Simulation summary

CaLi2O4Si (I-42m, no. 121) / r²SCAN / shear modulus G: 60.2 GPa / modulus of elasticity in tension: 151 GPa
Na2PdSn2 (I41/amd, no. 141) / r²SCAN / mass density: 5.64 g/cm^3 / formation energy ΔEcp relative to the most competing phases: 69 meV atom⁻¹ / cohesive energy (E_coh): 2.86 eV per atom / density of states at the Fermi level: 0.41 per eV per atom